crystal, symmetry, theory, result
Nb2ScO2N3, Cmcm, HSE06 hybrid DFT, theoretical direct gap E_g^dir 2.13 eV
CaSr2ICl5, Pca2_1, r2SCAN+rVV10, density 3.31 g/cc; decomposition energy (negative if stable) 36 meV atom⁻¹; cohesive energy (E_coh) 4.27 eV atom⁻¹